Calculated properties

Within r²SCAN+rVV10, ZnCuNiY (R3m) is found to have a formation energy of -0.31 eV per atom.

AsSeCl (P3m1) was studied in LDA, where its formation energy equals -0.48 eV per atom.

Within PBEsol, NbTa<sub>3</sub>Rb<sub>4</sub>O<sub>12</sub> (Im-3m) is found to have a formation energy of -2.62 eV per atom.

Within SevenNet-0 (machine-learned potential), Mo<sub>2</sub>Nb<sub>2</sub>CN<sub>2</sub> (Imm2) is found to have a formation energy of -0.57 eV per atom.

Within MS-PBEl, TiCaO<sub>3</sub> (R-3) is found to have a formation energy of -3.11 eV per atom. Experiment gives TiCaO3 (Pnma) a formation enthalpy of -1660.6 kJ/mol (298 K).

Within PET-OMAD-S+D3(BJ) (machine-learned potential), Be<sub>2</sub>LiKSb<sub>2</sub> (P-3m1) is found to have a formation energy of -0.25 eV per atom.

Fe<sub>7</sub>Co<sub>2</sub> (P-31m) was studied in r2SCAN, where its formation energy equals 0.67 eV per atom.

Within PET-OMat-S (machine-learned potential), Cd2Mn2SeTe3 (P3m1) (remark: not the ground state) is found to have a formation energy of -0.33 eV per atom.

Within r2SCAN, InKO<sub>2</sub> (Pna2<sub>1</sub>) is found to have a formation energy of -1.70 eV per atom.

Within RPA@r²SCAN, GaCr<sub>4</sub> (I4/m) is found to have a formation energy of -0.05 eV per atom.

Within r2SCAN, Ga<sub>4</sub>NP<sub>2</sub>As (Amm2) is found to have a formation energy of -0.32 eV per atom.

Ti<sub>3</sub>S<sub>4</sub>Te<sub>2</sub> (P-3m1) was studied in LDA, where its formation energy equals -1.22 eV per atom.

Within AM05, Al<sub>3</sub>AuFeMn (I4/mmm) (remark: doubtful: it includes the strain energy of another functional's geometry) is found to have a formation energy of -0.31 eV per atom.

AuBiOTe (P4/nmm) was studied in HSE06, where its formation energy equals -0.46 eV per atom.

Within r2SCAN, GaIn<sub>2</sub>PAs<sub>2</sub> (P3m1) is found to have a formation energy of -0.39 eV per atom.

Within SCAN+rVV10, KRbRuO2Cl4 (I-4m2) is found to have a formation energy of -1.47 eV per atom.

Within r2SCAN, Sc<sub>3</sub>LuO<sub>6</sub> (R-3) is found to have a formation energy of -3.76 eV per atom.

Within RPA@r²SCAN, Al<sub>2</sub>PNbO<sub>8</sub> (Cmmm) is found to have a formation energy of -2.71 eV per atom.

Within LDA, NiAgYGe<sub>2</sub> (I-4m2) (remark: doubtful: it includes the strain energy of another functional's geometry) is found to have a formation energy of -0.52 eV per atom.

Within r2SCAN, Rh<sub>3</sub>W (P6<sub>3</sub>/mmc) is found to have a formation energy of -0.28 eV per atom.

Within r²SCAN+SOC, Ir<sub>2</sub>V<sub>3</sub>Nb<sub>3</sub> (R32) is found to have a formation energy of -0.49 eV per atom.

RhBaGe<sub>3</sub> (I4mm) was studied in HSE06 (remark: doubtful: it includes the strain energy of another functional's geometry), where its formation energy equals -0.63 eV per atom.

Within r2SCAN, Hf<sub>2</sub>Ti (Cmmm) is found to have a formation energy of 0.16 eV per atom.

GaCa<sub>2</sub>AgTe<sub>4</sub> (I-42m) was studied in PBEsol, where its formation energy equals -0.73 eV per atom.